| crystal | symmetry | case | method | remark | result |
|---|---|---|---|---|---|
| CCHC(ads) on O-precovered Ir(111) with an O areal density of 5.8 × 10^14 cm⁻² | - | surface cell area 1.03 nm² | rev-vdW-DF2 | this method missed its lab check on clean surfaces | E_f (vs. CH₄(g), H₂(g)) 4.49 eV; shift in adsorption energy vs. the clean surface (positive if weaker) 0.70 eV |
| a bilayer of GaSe-type Ga2SSe (S-Ga-Ga-Se from the bottom) on H-MoTe2 in AbA CbbC stacking | - | sites lettered from the bottom, anions in capitals, strained to a common lattice | rev-vdW-DF2 | not checked against measurements; sensitive to the choice of valence shells | energy relative to AbA BaaB stacking 8.99 meV per unit cell; van der Waals gap (distance between facing atomic planes) 3.306 Å |
| tantalum(III) nitride (TaN) | P6̄2m | Arᵢ diffusion, pathway passes through substitutional Ar on the N site, with the N atom kicked out | DFT-r2SCAN | not checked against measurements; the small cell strains the interstitial, raising its energy; the small cell strains the saddle, raising its energy; a lower path may have been missed | activation barrier for 3D migration neglecting zero-point vibrational energy 3.67 eV; 3D migration energy barrier Em with zero-point correction 3.66 eV |
| reaction HfCp2Cl2* + SiH3* → HfCp2Cl* + SiH3Cl* on Si-terminated HfSi(210) (axes b < c < a) | - | - | harmonic transition-state theory on r²SCAN+rVV10//rev-vdW-DF2 | the same calculation in rev-vdW-DF2 missed its lab check on barriers; only an estimate, as no saddle converged | log₁₀(k1/s⁻¹), forward step, per site with θ = 1 for each adsorbed reactant, T = 200 °C -2.2; log₁₀(k1/s⁻¹), forward step, per site with θ = 1 for each adsorbed reactant, T = 300 °C 0.2; log₁₀(k1/s⁻¹), forward step, per site with θ = 1 for each adsorbed reactant, T = 400 °C 2.0; log10(k_rev/s⁻¹) at 300 °C, per site at unit coverages 5.0 |
| reaction AlH3(N(CH3)3)* → AlH3* + N(CH3)3* on Al-terminated RuAl(100) precovered with 2.5 (EtCp) per nm² | - | surface cell area 1.61 nm² | RPBE//rev-vdW-DF2 | the layer rearranges into a higher form than its reference, and a lower one may exist; the barrier may be too high, as the path starts above the reactants' lowest state; the search may have missed a lower arrangement of the layer; only an estimate, as no saddle converged; the reactant is unbound in this method, so this means little | intrinsic activation energy of the surface step, from the adsorbed reactant 0.24 eV |
| polar orthorhombic (Pca21) HfO2 with Gd on 6.25% of the cation sites and compensating vacancies on 1.56% of the O sites | - | (111) film at +2% biaxial strain, one quasi-random Hf30Gd2O63 cell, uniform polarization reversal with the polar and spacer layers swapping roles | r²SCAN+rVV10 | another path to the same state is lower; 4f levels left out | VTS per cation 35.65 Å³; calculated energy gap (at the transition state) 3.99 eV |
| HfF₄ + SiCl(CH₃)₃ → HfClF₃ + SiF(CH₃)₃ (gas-phase ligand exchange) | - | - | ωB97M-V//ωB97X-D3(BJ) | not checked against measurements | ΔH_rxn at 298 K -17.6 kJ mol⁻¹; Gibbs free energy change for the reaction at 100 °C and 1 bar -22.2 kJ mol⁻¹; Gibbs free energy change for the reaction at 200 °C and 1 bar -23.3 kJ mol⁻¹; Gibbs free energy change for the reaction at 300 °C and 1 bar -24.2 kJ mol⁻¹; Gibbs free energy change for the reaction at 400 °C and 1 bar -25.2 kJ mol⁻¹ |
| CO adsorbed on fluorinated hexagonal La2O3(0001), with 15.0 F per nm² | - | coverage 0.83 per nm², intact | r²SCAN+rVV10 | one of several forms of this termination; the surface is metastable, as it has a lower form | surface deformation energy 0.01 eV; adsorbate preparation energy 0.00 eV; adsorbate-surface interaction energy E_int at the adsorbed geometry -0.35 eV; nonlocal vdW term of the adsorption energy -0.09 eV; ΔZPE of adsorption 0.04 eV; highest harmonic wavenumber of the adsorbate 2233 cm^-1 |